Hf3TaW2N6 in P-6
functional: r2SCAN
remark: doubtful: it includes the strain energy of another functional's geometry
excess enthalpy over a mechanical mixture of P3 HfWN2 and P3 HfTaN2: -17.26 meV atom⁻¹